[PET-OMat-S (machine-learned potential)] WCrAl8 in C2/m: B_0 = 112 GPa
[HSEsol] GeGa2Te4, sheet (remark: doubtful: this k-mesh is coarse for a metal): work function = 5.40 eV
[rev-vdW-DF2] Al₃B₅N₈ in Pmm2, No. 25, 1 GPa: V/N = 10.0 Å³/atom
[PET-OMat-S (machine-learned potential)] As₄Ga₅Sb in Cm, No. 8: V/N = 25.0 Å³/atom
[GW (G0W0@PBE)] CO₂Sn₂ in I4̄m2, No. 119: calculated E_g = 0.69 eV
[SevenNet-0 (machine-learned potential)] BrPTl₂ in P4/mmm, No. 123: E_form = -0.02 eV atom⁻¹
[PBE] CdNiO₂ in R3̄m, No. 166: V/N = 11.4 Å³/atom
[WC] FeLa₄Mn₃Si₄ in Pmm2, No. 25, biaxial ε_∥ = -3%, (001) plane: DOS within ~0.4 eV of E_F = 0.798 states/eV per atom, spin polarisation near the Fermi level = -33.01 %, maximum local spin moment = 1.933 μB
[LAK] Nb₂O₁₀PV in Pm, No. 6 (remark: doubtful: it includes the strain energy of another functional's geometry): E_form = -2.51 eV atom⁻¹
[LDA] CdHgSSe in R3m, No. 160: C44 = 13.80 GPa
[MACE-MPA-0 (machine-learned potential)] Hg2O in Pn-3m, at 1 GPa: V/N = 23.9 Å³/atom
[SevenNet-0 (machine-learned potential)] HfN₂Nb in P6̄m2, No. 187: B_0 = 292 GPa